clean (0001) surface of ruthenium, inhibitor layer of HCOOH (bound by HCOOH → CHO2* + ½ H2), 1.57 nm² supercell
functional: optB88-vdW//r2SCAN+rVV10
remark: r2SCAN+rVV10 missed its lab check on layers' densities and losses
ΔE_rxn per added molecule, 5.1 → 6.3 nm⁻²: -1.49 eV
ΔE_rxn per added molecule, 6.3 → 7 nm⁻²: -1.46 eV
ΔE_rxn per added molecule, 7 → 7.6 nm⁻²: -1.12 eV
ΔE_rxn per added molecule, 7.6 → 8.3 nm⁻²: -0.09 eV

pristine (110) facet of Ta, ordered monolayer of the thiol C2H6S (R-SH → RS* + ½ H2, R = ethyl)
functional: optB88-vdW on rev-vdW-DF2 geometries
remark: not checked against measurements; a small difference, which magnifies errors
differential reaction energy per molecule from 3.72 to 4.35 molecules/nm² (negative = favorable): -2.4 eV
differential reaction energy per molecule from 4.35 to 5.21 molecules/nm² (negative = favorable): -2.1 eV

bare rutile TiO2(110), ordered monolayer of the thiol C8H18S (R-SH → RS* + H*, R = octyl, H* on a surface anion)
functional: r2SCAN+rVV10 on rev-vdW-DF2 geometries
remark: not checked against measurements; sensitive to the slab's thickness; a small difference, which magnifies errors; at one density or more, protons moved, so the layer isn't quite the equation's product
differential reaction energy per molecule from 2.61 to 3.49 molecules/nm² (negative = favorable): -1.5 eV

pristine (001) facet of monoclinic-phase WO₃, ordered monolayer of the phosphonic acid C4H11O3P (R-PO(OH)2 → RPO3H* + H*, R = butyl, H* on a surface anion)
functional: r2SCAN+rVV10 on rev-vdW-DF2 geometries
remark: not checked against measurements; a small difference, which magnifies errors; at one density or more, protons moved, so the layer isn't quite the equation's product
differential reaction energy per molecule from 1.84 to 3.69 molecules/nm² (negative = favorable): -2.1 eV

non-crystalline Al₂O₃ with 7.2 surface OH groups per square nanometer, inhibitor layer of trimethylamine (bound by NMe3 → NMe3*), 1.11 nm² supercell
functional: HSE06-D3(BJ)//r2SCAN+rVV10
remark: r2SCAN+rVV10 missed its lab check on layers' densities and losses; another form might fill its gaps; one patch of a glass that a learned potential made; the slab has a lower form; this layer may not form
ΔE_rxn per added molecule, 0 → 0.9 nm⁻²: -1.35 eV
ΔE_rxn per added molecule, 0.9 → 1.8 nm⁻²: 0.21 eV

Cu2O(100) with 5.6 bridging OH per nm² (a model of copper's native oxide), inhibitor layer of butanethiol (bound by BuSH + OH* → C4H9S* + H2O), 1.43 nm² cell
functional: optB88-vdW//r2SCAN+rVV10
remark: r2SCAN+rVV10 missed its lab check on layers' densities and losses
ΔE_rxn per added molecule, 0 → 0.7 nm⁻²: -1.21 eV
ΔE_rxn per added molecule, 0.7 → 1.4 nm⁻²: -1.28 eV
ΔE_rxn per added molecule, 1.4 → 2.1 nm⁻²: -1.40 eV
ΔE_rxn per added molecule, 2.1 → 2.8 nm⁻²: -1.40 eV
ΔE_rxn per added molecule, 2.8 → 3.5 nm⁻²: -1.37 eV
ΔE_rxn per added molecule, 3.5 → 4.2 nm⁻²: -1.45 eV

pristine (110) facet of W, ordered monolayer of the carboxylic acid C12H24O3 (R-COOH → RCOO* + ½ H2, R = 11-hydroxyundecyl)
functional: rev-vdW-DF2
remark: not checked against measurements; a small difference, which magnifies errors; at one density or more, a carboxylate has bent over, and binds through its carbon too
differential reaction energy per molecule from 3.54 to 4.04 molecules/nm² (negative = favorable): -2.1 eV

non-crystalline SiO₂ with 4.1 surface OH groups per square nanometer, inhibitor layer of benzotriazole (bound by benzotriazole + OH* → C6H4N3* + H2O), 1.45 nm² supercell
functional: rev-vdW-DF2//r2SCAN+rVV10
remark: r2SCAN+rVV10 missed its lab check on layers' densities and losses; one patch of a glass that a learned potential made; the slab has a lower form
ΔE_rxn per added molecule, 0 → 0.7 nm⁻²: 0.11 eV
ΔE_rxn per added molecule, 0.7 → 1.4 nm⁻²: 0.17 eV